Computed values

crystal & symmetry & system & method & remark & result \\
\hline
RuTi & Pm-3m, #221 & Sb diffusing by the vacancy mechanism, substitutional on the Ru site, paired with V_Ru & r²SCAN & a structure wasn't relaxed in its final electronic state & Bader charge of Sb (in the lowest state) -1.14 e; magnetic moment of Sb (in the lowest state) 0 μB; relaxation volume (in the lowest state) 4.7 Å³; shortest Sb-Ti distance (in the lowest state) 2.75 Å; shortest Sb-Ru distance (in the lowest state) 3.06 Å \\
TiTaN2 & I4_1/amd, #141 & Sb diffusing by the vacancy mechanism, ordered compound, not a random alloy, X_N–V_N pair (X = migrating atom) & r²SCAN & - & Bader charge of Sb (in the lowest state) -0.93 e; magnetic moment of Sb (in the lowest state) 0 μB; relaxation volume (in the lowest state) 19.3 Å³; shortest Sb-Ti distance (in the lowest state) 2.44 Å; shortest Sb-Ta distance (in the lowest state) 2.53 Å; shortest Sb-N distance (in the lowest state) 2.94 Å \\
Sb atom inserted into amorphous SiBCN containing 8% H & - & net charge -1, mean of per-cell minimum-energy sites & r²SCAN & the glass is a bond-switching model; the guest binds to a flaw of the glass in some cells; charge or spin leaves the guest in some cells; an electronic state is unsure & Bader charge of Sb 0.25 e; net spin moment 0.0 μB \\